First-principles data

Within r2SCAN meta-GGA, Fe2Hf3Si4 (C2/m) is found to have an average DOS within approximately ±0.4 eV of the Fermi level of 0.466 states/eV per atom.
Within HSE06 hybrid DFT, SrSiAs<sub>2</sub> (110) (I-42d) (7.5-Å-thick slab) is found to have a calculated band gap of 1.91 eV.
Within HSE06 hybrid DFT, Ga<sub>2</sub>Al<sub>3</sub> (10-11) (R-3m) (10.0-Å-thick slab) is found to have an electron work function of 4.24 eV.
Within HSE06 hybrid DFT, Ag<sub>Au</sub> in Sr<sub>2</sub>CoAuN (P4/mmm) (on 1 of 6 sublattice sites) is found to have an average DOS within approximately ±0.4 eV of the Fermi level of 0.364 states/eV per atom.
Ge<sub>C</sub> in beta-CdC<sub>2</sub>O<sub>4</sub> (on 1 of 8 sublattice sites) was studied in SCAN+rVV10 (remark: doubtful: it includes the strain energy of another functional's geometry), where its energy of substitution equals 0.96 eV.
Within r2SCAN meta-GGA, S<sub>Te</sub> (3-fold site) in Sb<sub>4</sub>Te<sub>3</sub> (R-3m) (3.7% S doping) is found to have a length of lattice vector a of 4.303 Å, a unit-cell parameter c of 43.46 Å, an avg. dopant–NN distance (3 neighbors) of 2.692 Å and a change in average atomic volume of -0.441 %.
Co<sub>W</sub> in hP12-WB<sub>2</sub> (P6<sub>3</sub>/mmc) (on 1 of 16 sublattice sites) was studied in SOGGA11 (remark: doubtful: it includes the strain energy of another functional's geometry), where its energy of substitution equals 0.53 eV.
Within DFT-LDA, SnGe<sub>2</sub>Si<sub>3</sub>N<sub>8</sub> (Imm2) is found to have a calculated largest energy gap near the Fermi level of 2.191 eV and a calculated HOMO-LUMO energy gap ΔE<sub>HL</sub> of 2.191 eV.